Simulation summary

monoclinic HfO2, Ni-for-Hf substitution (Ni_Hf), charge -2, spin 1, about C1 symmetry, nucleus: Hf with 7 O at 1.97 to 2.28 Å, 3.78 Å from the atom with the most spin
functional: r2SCAN on HSE06 geometries
remark: hardly checked against measurements for such a metal; the isotropic part lacks core polarization
Hf-177 isotropic HFCC: 7.20 MHz
¹⁷⁷Hf dipolar HFC A_dip (A∥ = A_iso + 2A_dip): 0.39 MHz